Calculated properties

## MgCdZnO3 in P-4m2, neutral O vacancy (next to 2 Cd and 2 Zn), 48-atom cell, from the pure elements
PBEsol results
formation enthalpy: 2.82 eV

## YInBi₂, (110) thin film, around 9 Å in thickness
MS0 results
calculated energy band gap: 0.00 eV

## V₅Tl in Cmmm
HISS+SOC results
calculated energy band gap: 0.00 eV

## NiAgF2 in R-3m, (11-20) surface, 5.8 Å film
HISS results
magnetization M: 0.50 μB/atom

## HfZr₂C₃, (101̄0) thin film, film thickness ~11 Å, {211}-oriented with respect to the parent cubic axes
HSE06 results
calculated energy band gap: 0.00 eV

## GaAl₇N₈ in Fmm2, neutral Al vacancy (site 2 of 4), 48-site supercell, all Δμ = 0 relative to the elemental phases
PBEsol results
remark: doubtful
formation enthalpy: 8.07 eV

## Ru3Co3CuNi in Pmm2
HSE06 results
calculated energy band gap: 0.00 eV

## AuSb in Fm3̄m, (110) surface, thickness t = 8.0 Å
BEEF-vdW results
workfunction: 4.94 eV